First-principles data

At the r2SCAN level, a (112) slab of tantalum rhenium carbide TaRe2C [I4/mmm] shows a work function φ of 4.5 eV.